LaSbSe in P4/nmm, no. 129
functional: r2SCAN+rVV10
ε″ (interband, 0.75 eV): 0.35

CeMgPd in P-62m, no. 189
functional: r²SCAN
ε″ (interband, 0.5 eV): 87
ε″ (interband, 0.75 eV): 51
ε″ (interband, 1 eV): 31
ε″ (interband, 1.25 eV): 25
ε″ (interband, 1.5 eV): 23
ε″ (interband, 2 eV): 13

cubic Laves phase YbIr2
functional: r²SCAN
ε″ (interband, 3 eV): 11
ε″ (interband, 5 eV): 6.4

CoPt2 in Cmcm, no. 63
functional: r²SCAN
ε″ (interband, 3 eV): 15
ε″ (interband, 5 eV): 5.7